Calculated properties

Task: estimate the GGA-PBE result for TmFe5Al7 (space group Imm2, #44).
Answer: a-axis length 5.005 Å, b-axis length 8.628 Å and lattice parameter c 8.617 Å

Task: estimate the PBE+U result for Ag2FeO2F (space group C2/m).
Answer: a-axis length 5.385 Å, b-axis length 3.035 Å, lattice parameter c 19.09 Å and cell angle beta (conventional cell) 97.80 °

Q: What does GGA-PBEsol give for HfSi2O6 (space group C222, #21) (under 3 GPa pressure)?
A: The a-axis length is 5.142 Å, the b-axis length is 9.701 Å, the lattice parameter c is 5.945 Å, the mass density is 3.703 g/cm³, the avg. NN distance r_NN is 1.647 Å and the Hf-site bond length averaged over the 4 nearest neighbours is 1.917 Å.

Q: What does rev-vdW-DF2 give for 2H-PbI2 (space group P-3m1) (-1.5% biaxial strain in the (0001) plane)?
A: The a-axis length is 4.503 Å, the lattice parameter c is 7.128 Å, the mass density is 6.116 g/cm³, the avg. NN distance r_NN is 3.241 Å, the shortest I–neighbor distance in the first coordination shell is 3.241 Å and the maximum first-shell I–neighbour separation r_max is 3.241 Å.
Measurements on unstrained PbI2 (P-3m1) find a = 4.54 Å. Measurements on unstrained PbI2 (hexagonal, P-3m1) find a density of 6160 kg/m³ (298 K).

Q: What does GGA-PBEsol give for Zn3Al2Ge3N8 (space group Pm, #6) (-2.4% uniaxial deformation along [100])?
A: The a-axis length is 5.436 Å, the b-axis length is 3.207 Å, the lattice parameter c is 10.45 Å, the mass density is 5.285 g/cm³, the avg. NN distance r_NN is 1.851 Å and the shortest Ge–neighbor distance in the first coordination shell is 1.763 Å.

Task: estimate the GGA-PBE result for Ti3PtSi4 (space group Pm, #6) (+0.75% (010) biaxial strain).
Answer: a-axis length 4.993 Å, b-axis length 3.708 Å, lattice parameter c 6.506 Å, mass density 6.219 g/cm³, avg. NN distance r_NN 2.485 Å and shortest Pt–neighbor distance in the first coordination shell 2.460 Å

Q: What does PBE+D3(BJ) give for AuInSSe (space group R3m, #160)?
A: The a-axis length is 4.192 Å, the lattice parameter c is 20.27 Å, the mass density is 6.830 g/cm³ and the avg. NN distance r_NN is 2.496 Å.

Q: What does GGA-PBE give for Ta2NbVO10 (space group Amm2)?
A: The a-axis length is 7.074 Å, the b-axis length is 7.107 Å, the lattice parameter c is 9.323 Å, the mass density is 4.718 g/cm³ and the avg. NN distance r_NN is 1.818 Å.

Task: estimate the r²SCAN result for Ti2Ta2NbVC6 (space group Amm2, #38) (-1.5% uniaxial deformation along [001]).
Answer: a-axis length 4.394 Å, b-axis length 4.408 Å, lattice parameter c 12.95 Å, mass density 8.921 g/cm³, avg. NN distance r_NN 2.119 Å and shortest Ta–neighbor distance in the first coordination shell 2.141 Å

Q: What does GGA-PBEsol give for WCr3O8 (space group Cmmm, #65) (+0.8% (001) biaxial strain)?
A: The a-axis length is 6.383 Å, the b-axis length is 6.521 Å, the lattice parameter c is 5.816 Å, the mass density is 6.418 g/cm³, the avg. NN distance r_NN is 1.916 Å and the shortest Cr–neighbor distance in the first coordination shell is 1.898 Å.

Q: What does GGA-PBEsol give for LiScSTe (space group Pmm2, #25)?
A: The a-axis length is 4.174 Å, the b-axis length is 4.967 Å, the lattice parameter c is 4.182 Å, the mass density is 4.051 g/cm³, the avg. NN distance r_NN is 2.501 Å and the shortest S–neighbor distance in the first coordination shell is 2.412 Å.

Task: estimate the GGA-PBE result for Mg2GeSiN4 (space group Pc, #7) (-1.5% uniaxial deformation along [001]).
Answer: a-axis length 5.131 Å, b-axis length 6.628 Å, lattice parameter c 5.339 Å, mass density 3.756 g/cm³, avg. NN distance r_NN 1.867 Å and shortest Ge–neighbor distance in the first coordination shell 1.855 Å